With r²SCAN, we obtain for UNa2F8 (I4/mmm) (biaxial ε∥ = +2.4%, (001) plane) a theoretical E_gap of 3.2 eV.

With PBEsol, we obtain for BaLa5Se8 (I-4) a lowest Γ-point phonon frequency excluding acoustic modes (imaginary reported as negative) of 67.87 cm^-1.